Compound & Case & Method & Remark & Self-interstitial formation energy in Si [eV] \\
\hline
Si self-diffusion in bulk diamond-cubic Si & charge state of the defect: 0 & hybrid DFT (HSE06) & not checked against measurements & 4.18 \\